When a surface O atom (bonded to H and Si, and to Al of the adsorbate; level with the adsorbate-free surface's top heavy atom) beside the adsorbed product of the step O-AlCl2* + H2O → O-AlCl(OH)* + HCl (earlier: AlCl3 monomer binds at O-H and loses Cl as HCl) on α-cristobalite SiO2(101) surface with 4.9 single silanol groups per nm² (adsorbate coverage of 0.61 per nm²) is calculated with PBEsol ΔSCF on r2SCAN+rVV10 geometries (remark: its lab check passed, but had no case like this; the product may have lower forms), the core-level O 1s binding energy (from the vacuum level of the adsorbate-free surface, calibrated to one measured line) is 540.21 eV and the core-level O 1s binding-energy shift (relative to the substrate's own line) is 2.27 eV.